First-principles data

With AM05, we obtain for Pb$_{3}$S$_{2}$Se (C2/m, no. 12) (remark: doubtful: it includes the strain energy of another functional's geometry) a formation energy of -0.5 eV per atom. With LDA, we obtain for Hf3TaNb2N6 (P3m1) a formation energy of -1.8 eV per atom. With r²SCAN, we obtain for MgScZr$_{6}$Si$_{8}$ (C2, no. 5) (remark: doubtful: it includes the strain energy of another functional's geometry) a formation energy of -0.8 eV per atom. With PBEsol, we obtain for W$_{3}$Pd$_{3}$Si$_{2}$Ge (P$\bar{6}$, no. 174) a formation energy of -0.1 eV per atom. Calculations on Ta$_{2}$WMoN$_{4}$ (Cm, no. 8) with PBEsol yield a formation energy of -0.5 eV per atom. With PBE, we obtain for YSc$_{3}$HfZrO$_{10}$ (Cm, no. 8) a formation energy of -3.5 eV per atom. Calculations on RuNiGe$_{2}$ (P2$_{1}$, no. 4) with MACE-MPA-0 (machine-learned potential) yield a formation energy of -0.3 eV per atom. Calculations on HfZr$_{3}$Mn$_{8}$ (P3m1, no. 156) with AM05 (remark: doubtful: it includes the strain energy of another functional's geometry) yield a formation energy of -0.2 eV per atom.